With GGA-PBE, we obtain for NaAu3Zn2 (P6/mmm) a formation energy per atom of -0.3 eV atom⁻¹.
Calculations on orthorhombic MgSiN$_2$ with r²SCAN yield a formation energy per atom of -1.4 eV atom⁻¹.